Simulation summary

| Compound | System | Functional | Remark | ΔG_ads (harmonic approximation, 200 °C, 10 Pa) [eV] | ΔG_ads (harmonic approximation, 300 °C, 10 Pa) [eV] | ΔG_ads (harmonic approximation, 400 °C, 10 Pa) [eV] |
|---|---|---|---|---|---|---|
| MeC(NMe)NHMe on the Al/Ru-terminated RuAl(110) surface | HMe-amd: N,N'-dimethylacetamidine | rev-vdW-DF2 | this method missed its lab check on binding energies | -0.49 | -0.17 | 0.14 |